PBEsol predicts that Ni2AuCuIn2 (P-6m2) has a formation energy from the elements of 0.05 eV per atom. WC gives LaCoZn3 (Pm-3m, cubic) (P = 5 GPa) a N(E) within ~0.2 eV of E_F of 0.770 states/eV per atom and a maximum local spin moment of 0.000 μB. r2SCAN gives Co2PtPdNi4 (Pmm2, orthorhombic) a formation energy from the elements of -0.02 eV per atom. optB88-vdW predicts that SnGe11 (C222, orthorhombic) (remark: doubtful: it includes the strain energy of another functional's geometry) has a formation energy from the elements of 0.03 eV per atom. r2SCAN predicts that zinc-blende ZnS (F-43m) has an energy relative to wurtzite of -2.54 meV per atom. r2SCAN+rVV10 predicts that Ti5Ni6Cu (Immm, orthorhombic) has a formation energy from the elements of -0.33 eV per atom. PET-OMAD-S (machine-learned potential) gives Ca3PdGa3Ge2 (P-62m, hexagonal) a mean atomic volume of 19.8 Å³ per atom. r2SCAN gives Hf2Nb5 (I4/mmm, tetragonal) a mean atomic volume of 19.2 Å³ per atom. PBEsol gives LiAgScAlS4 (I-4, tetragonal) a stiffness matrix element C13 of 46.24 GPa, a stiffness matrix element C33 of 64.18 GPa, a stiffness matrix element C44 of 15.93 GPa, a ν (Hill average) of 0.384, a longitudinal wave speed c_L in a polycrystal of 4.805 km/s and a polycrystalline transverse sound velocity of 2.087 km/s. DD-PBE0 gives C18H8N4O2 (C2/m, monoclinic) (-2% uniaxial strain parallel to [100]) a computed minimum direct band gap of 3.627 eV. PBEsol gives Sb4MnSe8 (R-3m, rhombohedral) a N(E) within ~0.4 eV of E_F of 0.394 states/eV per atom, a spin polarization ratio near the Fermi energy of 12.16 % and a maximum local spin moment of 3.695 μB. DD-r2SCANH gives GaInAl2N4 (C2/m, monoclinic) a computed band gap of 3.76 eV. r2SCAN gives Cr2Ta2C3 (C2/m, monoclinic) a computed band gap of 0.00 eV. r2SCAN+rVV10 gives W3Mo3Ni2 (P4mm) (+3% shear strain between [001] and [110]) a N(E) within ~0.2 eV of E_F of 0.761 states/eV per atom, an energy relative to the unstrained structure of 6.135 meV per atom and a shear stress of 4.585 GPa. HSE06+D3 predicts that C4H16B5NO11 (P1, triclinic) has a lattice parameter a of 8.882 Å, a b-axis lattice constant of 9.369 Å, a c of 9.677 Å, a mass per unit volume of 1.508 g/cm3, a ⟨d_NN⟩ of 1.149 Å and a shortest bond length from B to its first coordination sphere of 1.352 Å. rVV10 gives MgCdCl2 (P63/mmc) a formation energy from the elements of -1.43 eV per atom.